First-principles data

We ran r2SCAN on Cu2Ga3 in P-3m1 (+2.25% uniaxial strain parallel to [0001]) (remark: without LO-TO splitting) and found that its highest optical phonon frequency at Γ is 210 cm^-1.
We ran SevenNet-0 (machine-learned potential) on YPt2In in Fm-3m and found that its E_form is -0.91 eV/atom.
We ran r2SCAN on YOBr in P4/nmm and found that its static k value is 12.6.
We ran HSE06 on NiAs-type BeTe in P63/mmc and found that its DOS within ~0.2 eV of E_F is 0.092 states/eV per atom.